Sr4Ta6O19 [I23] was studied in r2SCAN+rVV10, where its magnetization M equals 0.00 Bohr magnetons per atom.

Within r²SCAN, Ba2Pt3Ge5 [Ibam] is found to have a magnetization M of 0.00 Bohr magnetons per atom.

ZnAl2GeN4 [Pmn21] was studied in HSE, where its magnetization M equals 0.00 Bohr magnetons per atom.

Within HSE, tetragonal MgSb2O4 [P42/mbc] is found to have a magnetization M of 0.00 Bohr magnetons per atom.

Within r2SCAN+rVV10, AgBC4N4 [P-43m] is found to have a magnetization M of 0.00 Bohr magnetons per atom.

Within r²SCAN, cubic Ca3Ga3Sn2O12 [Ia-3d] (remark: the magnetic order is undecided) is found to have a magnetization M of 0.05 Bohr magnetons per atom.

rhombohedral MgPdF6 [R-3] was studied in r²SCAN, where its magnetization M equals 0.00 Bohr magnetons per atom.

orthorhombic Tb(CN2)F [Cmcm] was studied in r²SCAN (remark: 4f moments left out), where its magnetization M equals 0.00 Bohr magnetons per atom.